First-principles data

PBE+D3(BJ) predicts that a sheet of HfZrN2I2 in R3m (2 layers) (remark: doubtful) has a CBM depth below vacuum of 4.17 eV.
PBE gives CuBiTeSe in Pmc21 a mean atomic volume of 29.3 Å³ per atom.
PET-MAD-S 1.6 (machine-learned potential) predicts that trigonal MoTaN2 in P-3m1 has a lowest ω_opt(Γ) (< 0 if imaginary) of 134.7 cm-1.
r²SCAN+rVV10 predicts that a two-dimensional (2D) nanosheet of rhombohedral HfSnO3 in R-3 (2L) has a hole effective mass (harmonic mean over directions) of 0.746 m_e.
PBE predicts that the neutral oxygen interstitial (O_i) in monoclinic Al2GaIn3N6 in Cm (36 atoms/cell) has a calculated maximum bandgap in the neighbourhood of the Fermi energy of 0.814 eV and a calculated electronic gap between occupied and empty levels of 0.814 eV.
PBE+D3(BJ) predicts that cadmium replacing gallium (Cd_Ga) in zinc-blende gallium antimonide in F-43m (on 1 of 16 sublattice sites) (remark: doubtful: it includes the strain energy of another functional's geometry) has an energy of substitution of 0.57 eV.
PBEsol gives tetragonal CuBa2HgO4 in P4/mmm a lattice constant a of 3.871 Å and a c-axis length of 9.625 Å. When it is measured, a = 3.87, c = 9.51 Å (tetragonal Hg-1201).
r2SCAN predicts that a neutral vacant tin site (Va_Sn) in NaCl-type tin antimonide (32 atoms/cell) has an avg. 1NN radial relaxation around the defect (+ outward, − inward) of 0.032 Å and a maximum host-atom displacement Δr_max of 0.032 Å.